Formula & Space group & Case & Functional & Remark & Result \\
\hline
MgP$_2$TiS$_6$ & C2 & - & PBE+D3(BJ) & not the ground state & volume 19.5 Å³/atom \\
PbGa$_2$Te$_4$ & - & 2D form & DFT-PBEsol & without LO-TO splitting & top optical phonon 187 cm-1 \\
MgCdZn$_2$Te$_4$ & Cm & - & PET-OMat-S (machine-learned potential) & - & volume 32.4 Å³/atom \\
RbNiFeAs$_2$ & I-4m2 & - & DFT-PBE & - & calculated band gap 0.00 eV \\